First-principles data

HSE06 run on Ca3F2Sn [#63], neutral vacant F site, 24-atom cell finished: calculated largest energy gap near the Fermi level = 0.927 eV, calculated HOMO-LUMO energy gap ΔEHL = 0.927 eV, net μ_spin per cell = 1 μ_B, max. atomic spin moment ms = 0.038 μ_B
vdW-DF-cx run on AsB4PSb2 [#121] finished: calculated largest energy gap near the Fermi level = 0.770 eV, calculated HOMO-LUMO energy gap ΔEHL = 0.770 eV